Calculated properties

We ran the study of a defect (r²SCAN, against HSE06's band edges) on Sb on O's site in Cu2O (space group Pn-3m) and found that its E_form (mid-gap Fermi level, growth conditions favoring the defect) is 3.69 eV.

When a neutral vacancy on the O sublattice (V_O) in Ca5MnO6 (space group C2/m) (in the oxygen-rich limit) is calculated with r²SCAN+U, the formation enthalpy is 6.61 eV.

When GaSb15Br48 (space group Cm) is calculated with HSE06+D3, the mean atomic volume is 32.2 Å^3/atom.

We ran r2SCAN on the (001) surface of La5N4 (space group Immm) and found that its surface energy is 0.83 J/m².

When Sr3Al2O6 (space group R32) is calculated with r2SCAN, the E_f is -3.21 eV atom⁻¹. In the lab, Sr3Al2O6 (Pa-3) shows a formation enthalpy of -3544.7 kJ/mol (298 K).

When Hf4BN3 (space group R-3m) is calculated with r²SCAN+rVV10, the bulk elastic modulus is 250 GPa.

We ran band alignment (HSE06, as a correction to r²SCAN) on a CaGeO3(10-1) slab (space group C2/c) and found that its conduction-band discontinuity ΔEC with respect to GaN (HSE06 hybrid functional) is -0.27 eV, its HSE06 valence band offset (hole barrier) from GaN is 2.22 eV and its limiting band-offset barrier for carriers from GaN at the most stable face (HSE06) is -0.27 eV.

When Ga4SiO8 (space group C2/m) is calculated with DD-RSH-CAM with spin-orbit coupling, the calculated bandgap difference (lowest direct − fundamental, DD-RSH-CAM) is 0.02 eV.